Simulation summary

Compound  Space group  Functional  Remark  Optical absorption edge at 1 μm⁻¹ (direct transitions only) [eV]  Calculated blueshift of the absorption onset from the bandgap [eV]  Optical absorption edge at 10 μm⁻¹ (direct transitions only) [eV]  Optical absorption coefficient for vertical transitions at a wavelength of 589 nm [per μm]  Ideal PCE at 0.5 μm absorber thickness (direct transitions only) [%]
RbKCeF6  P-31c, #163  r2SCAN shifted to the HSE06 gap  -  5.83  0.28  6.01  0.00  0.0
Mg3TcH7  P63/mmc  r2SCAN shifted to the HSE06 gap  -  3.93  0.13  4.15  0.00  0.1
C17H14ClNO2  P-1, #2  r2SCAN+rVV10 shifted to the HSE06 gap  -  3.57  0.06  3.57  0.00  1.0
CsBiCdBr6  P312, #149  r2SCAN+rVV10 shifted to the HSE06 gap  -  4.42  0.02  4.52  0.00  0.0
SiO2  Ama2  r2SCAN shifted to the HSE06 gap  -  9.17  1.62  9.54  0.00  0.0
KUO2(SO4)(OH)·H2O  P21/c  r2SCAN shifted to the HSE06 gap  -  4.52  0.06  4.70  0.00  0.0
Sr3HoRhO6  R-3c, #167  r2SCAN shifted to the HSE06 gap  4f levels left out  4.18  0.10  4.40  0.00  0.0
SrBr2·2H2O  C2/m, #12  r2SCAN+rVV10 shifted to the HSE06 gap  -  5.88  0.15  6.73  0.00  0.0